Simulation summary

Calculations on BaAg2P2 (I4/mmm) with r²SCAN (remark: without LO-TO splitting) yield a highest Γ-point phonon frequency of 358 cm-1.